Computed values

compound & symmetry & case & method & HSE06 lattice thermal conductivity κ_lat in the c direction at 400 K from the phonon Boltzmann equation [W/m-K] \\
\hline
trigonal AgBaCuSiTe4 & #144 & temperature: 400 & hybrid DFT (HSE06) & 0.43 \\